Simulation summary

At the DFT-PBE level, CoAgCu2 in R3m shows a total magnetic moment per atom of 0.44 μB/atom.
According to WC, Mn3IrP in P-4m2 has a total magnetic moment per atom of 0.00 μB/atom.
According to DFT (r2SCAN), Mn2NiZn in P4/mmm has a total magnetic moment per atom of 2.06 μB/atom.
According to SCAN, cubic NdNiO3 (remark: not the ground state) has a total magnetic moment per atom of 0.00 μB/atom.